When NpPd2Sb (Cm) is calculated with r2SCAN+rVV10, the enthalpy of formation is -0.72 eV per atom. We ran r²SCAN on Li3Sc4Cu4BeGa3 (R3m) and found that its atomic volume is 15.1 Å³/atom. When BaFe2TiO6 (Cm) is calculated with r2SCAN+U, the calculated density is 5.25 g cm⁻³ and the decomposition energy ΔE_d (compound minus competing phases) is 77 meV per atom. We ran r2SCAN+U on SrNiO2 (Cmcm) and found that its calculated density is 5.36 g cm⁻³ and its decomposition energy ΔE_d (compound minus competing phases) is 128 meV per atom. When Ba7Ir6O19 (C2/m) is calculated with r²SCAN, the shear modulus is 48 GPa and the elastic modulus (E) is 125 GPa. We ran r²SCAN on Cu4TaO4 (P1) and found that its atomic volume is 12.9 Å³/atom. We ran r2SCAN+rVV10 on Ca8FeBi3ON2 (P4/mmm) and found that its calculated density is 5.24 g cm⁻³, its decomposition energy ΔE_d (compound minus competing phases) is 87 meV per atom, its cohesive energy is 4.16 eV per atom and its DOS at the Fermi level is 0.12 per eV per atom. We ran r²SCAN on Zn3PtO5 (Pmn21) and found that its calculated electronic band gap is 1.73 eV.